Simulation summary

* Ca2ICl3 in Cm: HSE06+D3(BJ) (remark: doubtful) electron effective mass 1.07 m_e
* SnCaK2GeS4 in Cm: AM05 electron effective mass 0.44 m_e